Computed values

When Ru2GeSi (space group P21) is calculated with MACE-MPA-0 (machine-learned potential) (remark: without LO-TO splitting), the highest zone-center phonon is 409 cm⁻¹.